Calculated properties

Q: What does DFT-PBEsol give for the band of the antisymmetric stretch of H bonded to Mo and Si (mixed with the symmetric stretch of H bonded to Mo and Si; 2 modes per cell) at the reacting site before the step Cl* + SiH3* → SiH3Cl (earlier: SiH3Cl dissociates at its bond to Cl) on bare Mo(110) surface (1.1 nm² cell) (remark: not checked against measurements)?
A: The IR intensity per cell with the field normal to the surface is 0.8 km/mol.

Q: What does r2SCAN+rVV10 give for the band of the C-H stretch of CH bonded to two C and Co (5 modes per cell) at the reacting site after the step CoCp(CO)2 → Co(C5H5)(CO)* + CO* on bare Ir(111) (1.0 nm² cell) (remark: not checked against measurements; the product may have lower forms)?
A: The IR intensity per cell with the field normal to the surface is 0.3 km/mol.

Task: estimate the rev-vdW-DF2 result for the band of the rock of NH2 bonded to Hf (one mode per cell) at the reacting site after the step O-HfCl3* + NH3 → O-HfCl2(NH2)* + HCl (earlier: HfCl4 binds at O-H and loses Cl as HCl) on α-cristobalite SiO$_{2}$(101) with a single-silanol density of 4.9 nm⁻² (1.6 nm² cell) (remark: not checked against measurements; the product may have lower forms).
Answer: IR intensity per cell with the field normal to the surface 0.2 km/mol

Q: What does r2SCAN+rVV10 give for the band of the rock of SiH2 bonded to two Si (mixed with the wag of H bonded to two Si; motion of the slab's own bonds; one mode per cell) at the reacting site after the step Si2H6(g) → Si2H5* + H* (at the two atoms of one dimer (bare Si and bare Si)) on adsorbate-free Si(001)-(2x1) (2.4 nm² cell) (remark: not checked against measurements; the product may have lower forms)?
A: The IR intensity per cell with the field normal to the surface is 1.9 km/mol.

Q: What does DFT-PBEsol give for the band of the bend of OH bonded to two Hf (the highest in wavenumber of 5 such; one mode per cell) at the reacting site after the step O-H* + TiCl4 → O-TiCl3* + HCl on HfO$_{2}$($\bar{1}$11) (monoclinic, hydroxylated, terminal OH 2.3/nm², bridging OH 2.3/nm²) (1.3 nm² cell) (remark: not checked against measurements; the product may have lower forms)?
A: The IR intensity per cell with the field normal to the surface is 0.5 km/mol.

Task: estimate the r2SCAN+rVV10 result for the band of the antisymmetric C-H stretch of CH3 bonded to Si (6 modes per cell) at the reacting site before the step O-SiMe3* + TiCl4 → O-TiCl3* + SiMe3Cl (earlier: SiMe3(NMe2) binds at O-H and loses NMe2 as HNMe2) on hydroxyl-covered (0001) face of alpha-Al$_{2}$O$_{3}$ with 15.3 bridged OH groups/nm² (1.4 nm² cell) (remark: not checked against measurements).
Answer: IR intensity per cell with the field normal to the surface 32 km/mol

Q: What does rev-vdW-DF2 give for the band of the N-H stretch of NH bonded to three Al (one mode per cell) at the reacting site after the step N-H* + N-Hf(NH2)3* → (N)2Hf(NH2)2* + NH3 (earlier: HfCl4 binds at N-H and loses Cl as HCl, then NH3 replaces the grafted group's Cl with NH2, releasing HCl (three times)) on NH$_{2}$/H-terminated AlN(10$\bar{1}$0) (one NH$_{2}$ on each surface Al, one H on each surface N) (0.9 nm² cell) (remark: not checked against measurements; the product may have lower forms)?
A: The IR intensity per cell with the field normal to the surface is 9.5 km/mol.

Task: estimate the DFT-PBEsol result for the band of the Si-N stretch of NH2 bonded to Si (mixed with the motion of the slab's own bonds; the higher in wavenumber of 2 such; 3 modes per cell) at the reacting site after the step Ru(dmbd)(CO)3 → Ru(dmbd)(CO)2* + CO (dmbd = 2,3-dimethylbutadiene) on β-phase Si$_{3}$N$_{4}$ (0001) surface with areal densities of 6.0 NH$_{2}$/nm² and 6.0 NH/nm² (1.5 nm² cell) (remark: not checked against measurements; the product may have lower forms).
Answer: IR intensity per cell with the field normal to the surface 43 km/mol

Q: What does DFT-PBEsol give for the band of the rock of CH3 bonded to C (the 2nd highest in wavenumber of 4 such; one mode per cell) at the reacting site before the step O-AlMe(OiPr)* + H2O → O-Al(OH)(OiPr)* + CH4 (earlier: AlMe2(OiPr) monomer binds at O-H and loses Me as CH4) on amorphous InGaZnO$_{4}$ surface carrying 6.9 × 10¹⁴ OH/cm² (1.2 nm² cell) (remark: not checked against measurements; one small patch, and a learned potential made the glass; rough, from few k-points)?
A: The total in-plane IR intensity per cell (both components added) is 44 km/mol.

Q: What does rev-vdW-DF2 give for the band of the Hf-O stretch of O bonded to Hf and three In (mixed with the symmetric In-O stretch of O bonded to Hf and three In; one mode per cell) at the reacting site after the step O-H* + HfCl4 → O-HfCl3* + HCl on hydroxylated bixbyite In$_{2}$O$_{3}$(111) surface with 3.4 bridging OH/nm² (1.8 nm² cell) (remark: not checked against measurements; noisy force constants; the product may have lower forms)?
A: The IR intensity per cell with the field normal to the surface is 110 km/mol.

Task: estimate the rev-vdW-DF2 result for the band of the antisymmetric Mo-O stretch of O bonded to In and Mo (one mode per cell) at the reacting site after the step MoO2Cl2 → MoO2Cl* + Cl* on bare InAs(110) (1.6 nm² cell) (remark: not checked against measurements; the product may have lower forms).
Answer: IR intensity per cell with the field normal to the surface 0.0 km/mol

Q: What does r2SCAN+rVV10 give for the band of the scissor of CH2 bonded to C and Rh (mixed with the antisymmetric deformation of CH3 bonded to C; one mode per cell) at the reacting site after the step ZnEt2 → ZnEt* + Et* on bare Rh(111) surface (1.0 nm² cell) (remark: not checked against measurements; the product may have lower forms)?
A: The IR intensity per cell with the field normal to the surface is 1.2 km/mol.

Task: estimate the HSE06-D3(BJ) result for the band of the antisymmetric deformation of CH3 bonded to Mg and Si (mixed with the antisymmetric deformation of CH3 bonded to N; antisymmetric deformation of CH3 bonded to Si; 3 modes per cell) at the reacting site after the step SiMe3(NMe2) → SiMe3* + NMe2* on bare MgO(100) (1.4 nm² cell) (remark: not checked against measurements; the product may have lower forms).
Answer: IR intensity per cell with the field normal to the surface 2.9 km/mol

Task: estimate the r2SCAN+rVV10 result for the band of the antisymmetric Hf-Cl stretch of Cl bonded to Hf and Ti (one mode per cell) at the reacting site after the step HfCl4 → HfCl3* + Cl* on bare TiN(100) (1.2 nm² cell) (remark: not checked against measurements; the product may have lower forms).
Answer: IR intensity per cell with the field normal to the surface 0.2 km/mol

Task: estimate the rev-vdW-DF2 result for the band of the skeletal bend at N bonded to two C, Ga and Hf (mixed with the skeletal bend at Ga bonded to four N; one mode per cell) at the reacting site after the step Hf(NMe2)4 → Hf(NMe2)3* + NMe2* on bare GaN(10$\bar{1}$0) (1.0 nm² cell) (remark: not checked against measurements; the product may have lower forms).
Answer: IR intensity per cell with the field normal to the surface 0.4 km/mol

Q: What does DFT-PBEsol give for the band of the bend of SH bonded to three Zn (the higher in wavenumber of 2 such; one mode per cell) at the reacting site before the step S-H* + HfCl4 → S-HfCl3* + HCl on zinc-blende ZnS(110), with one H2S for each top Zn, a third of them split into SH and H (1.2 nm² cell) (remark: not checked against measurements)?
A: The IR intensity per cell with the field normal to the surface is 0.9 km/mol.

Task: estimate the DFT-PBEsol result for the band of the rock of CH3 bonded to N (mixed with the Ta-N stretch of N bonded to two C, Ru and Ta; the 4th highest in wavenumber of 4 such; one mode per cell) at the reacting site after the step Ta(NMe2)5 → Ta(NMe2)4* + NMe2* on bare Ru(0001) surface (1.0 nm² cell) (remark: not checked against measurements; another conformer than in r2SCAN+rVV10; the product may have lower forms).
Answer: IR intensity per cell with the field normal to the surface 0.0 km/mol

Q: What does DFT-PBEsol give for the band of the symmetric Mo-O stretch of O bonded to Mo and W (one mode per cell) at the reacting site after the step MoO2Cl2 → MoO2Cl* + Cl* on pristine m-WO$_{3}$(001) surface (1.1 nm² cell) (remark: not checked against measurements; the product may have lower forms)?
A: The IR intensity per cell with the field normal to the surface is 150 km/mol.